{"formula": "cubic ordered Al0.75In0.25N", "sg": "Pm-3m, no. 221", "case": "substitutional Y on the In site, 1/4 substitution", "xc": "HSE06@PBE", "theoretical maximum bandgap in the neighbourhood of the Fermi energy [eV]": 3.018, "theoretical HOMO-LUMO energy gap ΔEHL [eV]": 3.018}
{"formula": "trigonal WMo3S7Se", "sg": "P3m1, no. 156", "xc": "HSE06@PBE", "remark": "doubtful: the step to a band edge, which was taken from another method's bands, may not hold here", "theoretical maximum bandgap in the neighbourhood of the Fermi energy [eV]": 1.098, "theoretical HOMO-LUMO energy gap ΔEHL [eV]": 1.098}
{"formula": "trigonal ordered MoS0.5Te1.5", "sg": "P3m1, no. 156", "case": "neutral Mo vacancy (next to 6 Te), 24-atom simulation cell", "xc": "PBEsol0", "theoretical maximum bandgap in the neighbourhood of the Fermi energy [eV]": 0.891, "theoretical HOMO-LUMO energy gap ΔEHL [eV]": 0.891}
{"formula": "monoclinic silicon dioxide", "sg": "C2, no. 5", "xc": "HSE06@PBE", "theoretical maximum bandgap in the neighbourhood of the Fermi energy [eV]": 7.473, "theoretical HOMO-LUMO energy gap ΔEHL [eV]": 7.473, "expt.": "SiO2 (amorphous, fused silica): band gap 9.0 eV (298 K)"}
{"formula": "kesterite Cu2ZnSnSe4", "sg": "I-4", "case": "In substituting for Sn, 1 in 4", "xc": "PBE+D3(BJ)", "theoretical maximum bandgap in the neighbourhood of the Fermi energy [eV]": 0.230, "theoretical HOMO-LUMO energy gap ΔEHL [eV]": 0.000, "expt.": "undoped Cu2ZnSnSe4 (kesterite, I-4): band gap 1.05 eV (300 K, direct)"}
{"formula": "tetragonal magnesium acetylide", "sg": "I4/mmm, no. 139", "xc": "LDA", "theoretical maximum bandgap in the neighbourhood of the Fermi energy [eV]": 1.641, "theoretical HOMO-LUMO energy gap ΔEHL [eV]": 1.641}
{"formula": "GaN", "sg": "I-4m2", "case": "under -2.4% of biaxial strain in the (001) plane", "xc": "HSE06", "theoretical maximum bandgap in the neighbourhood of the Fermi energy [eV]": 3.090, "theoretical HOMO-LUMO energy gap ΔEHL [eV]": 3.090, "expt.": "unstrained GaN (wurtzite, P63mc): band gap 3.44 eV (300 K)"}
{"formula": "CdS", "sg": "P-3m1", "case": "Se substituting for S, 1 in 18", "xc": "PBEsol", "theoretical maximum bandgap in the neighbourhood of the Fermi energy [eV]": 0.327, "theoretical HOMO-LUMO energy gap ΔEHL [eV]": 0.327, "expt.": "undoped CdS (P63mc): band gap 2.4 eV (bulk)"}
{"formula": "Zr3HfO8", "sg": "Pmm2", "xc": "HSE06@PBE", "theoretical maximum bandgap in the neighbourhood of the Fermi energy [eV]": 6.167, "theoretical HOMO-LUMO energy gap ΔEHL [eV]": 6.167}
{"formula": "LaYO3", "sg": "P2/m", "case": "neutral La vacancy, 30-atom cell", "xc": "PBE", "theoretical maximum bandgap in the neighbourhood of the Fermi energy [eV]": 2.898, "theoretical HOMO-LUMO energy gap ΔEHL [eV]": 0.432}
{"formula": "tetragonal indium(III) phosphide", "sg": "I-4m2, no. 119", "case": "at a (001) biaxial strain of -1.5%", "xc": "optB88-vdW", "theoretical maximum bandgap in the neighbourhood of the Fermi energy [eV]": 0.282, "theoretical HOMO-LUMO energy gap ΔEHL [eV]": 0.282, "expt.": "unstrained InP (zincblende, F-43m): band gap 1.34 eV (300 K)"}
{"formula": "Bi3SbTe6", "case": "neutral Te vacancy (site 5 of 6) in a sheet, 20-atom simulation cell", "xc": "PBE0@PBE", "theoretical maximum bandgap in the neighbourhood of the Fermi energy [eV]": 1.165, "theoretical HOMO-LUMO energy gap ΔEHL [eV]": 1.165}
{"formula": "tetragonal iron trigallide", "sg": "P4_2/mnm, no. 136", "case": "substitutional Ge on the Ga site (3-fold site), 4.17% Ge doping", "xc": "PBE", "remark": "doubtful: the moment doesn't fit the electron count, so bands are partly filled on this k-mesh", "theoretical maximum bandgap in the neighbourhood of the Fermi energy [eV]": 0.247, "theoretical HOMO-LUMO energy gap ΔEHL [eV]": 0.000}
{"formula": "rhombohedral YSc5In2N8", "sg": "R3m, no. 160", "xc": "PBE", "theoretical maximum bandgap in the neighbourhood of the Fermi energy [eV]": 0.674, "theoretical HOMO-LUMO energy gap ΔEHL [eV]": 0.674}
{"formula": "Ge3Si", "sg": "P-6m2", "xc": "SCAN", "theoretical maximum bandgap in the neighbourhood of the Fermi energy [eV]": 0.440, "theoretical HOMO-LUMO energy gap ΔEHL [eV]": 0.440}
{"formula": "TiSi2O6", "sg": "C222", "case": "N substituting for O (next to 2 Si), 4.17% N", "xc": "PBE0+D3(BJ)-ATM", "remark": "doubtful", "theoretical maximum bandgap in the neighbourhood of the Fermi energy [eV]": 3.397}